* PdGa3(NO2)4(NO3)16 (C2): r2SCAN+rVV10 E_f -0.40 eV per atom